[r2SCAN on HSE06 geometries] 4H-SiC (P63mc), F on C's site next to a vacancy of Si, 4H polytype, charge +2, spin 3/2, on the hexagonal site of Si and the quasi-cubic site of C, about Cs symmetry, nucleus: C with 4 Si at 1.88 to 1.89 Å, 2.91 Å from the atom with the most spin, mean of 2 alike (remark: a state with opposed spins is lower; not HSE06's ground state; in a test radical the isotropic part was over 25% off the all-electron value): isotropic ¹³C hyperfine coupling a = 7.35 MHz, axial ¹³C hyperfine coupling b (A∥ = a + 2b) = 1.67 MHz
[HSE06] C (Fd-3m), N on C's site, charge 0, spin 1/2, about C3v symmetry, nucleus: C with 4 C at 1.53 to 1.55 Å, 2.35 Å from the atom with the most spin, mean of 3 alike: isotropic ¹³C hyperfine coupling a = 36.0 MHz, axial ¹³C hyperfine coupling b (A∥ = a + 2b) = 3.05 MHz, net spin on the atom (in its Voronoi cell) = 0.029 electrons, net s spin on the atom (in its PAW sphere) = 0.005 electrons, net p spin on the atom (in its PAW sphere) = 0.014 electrons